Crystal, System, Functional, Remark, Result
ScF3(100) (6-fold coordinated site), "reaction Sc(TMEDA)* + 3 F* → Sc vacancy + ScF3(TMEDA)(g) (TMEDA = tetramethylethylenediamine) at a top Sc atom (originally bonded to 6 F), 1.62 nm² cell", ωB97M-V//r2SCAN+rVV10, not checked against measurements; includes a rearrangement of the surface; the vacancy's form may be peculiar to r2SCAN+rVV10, desorption energy of the etching product 4.91 eV
"Ge(100)-(2×1), with one OH and one H on each dimer, and every OH on the same side of the row", "etch step (*Ge)2(*GeH)Ge(OH) + HCl(g) → (*Ge)2GeCl(OH) + *GeH2 (HCl breaking the Ge-Ge dimer bond), at the Ge that starts bonded to O at 1.80, Ge at 2.44, Ge at 2.45 and Ge at 2.51 Å, whose 2.51 Å bond breaks, 1.28 nm² cell", r2SCAN+rVV10, this method missed its lab check on barriers; a higher saddle may lie on the way; a lower path may exist, TS energy relative to isolated reactants 0.84 eV; reverse activation energy 1.57 eV
"magnesium and titanium co-doped Al0.75Sc0.25N, hexagonal BN-like polymorph with planarity enforced, 8.33% and 8.33% of cation sites respectively", "stress-free, one quasi-random Al28Sc12Ti4Mg4N48 cell", DFT (PBEsol), not checked against measurements, energy relative to the wurtzite phase 13.8 meV per formula unit
elementary step Ti(C6H6)2* → Ti(C6H6)* + C6H6* on the Si-terminated C54-TiSi2(111) slab bearing 7.7 CH3 species per nm², 1.82 nm² cell, RPBE//rev-vdW-DF2, "the surface itself rearranges; the reactant is unbound in this method, so this means little", "intrinsic activation energy of the surface step, from the adsorbed reactant 1.96 eV"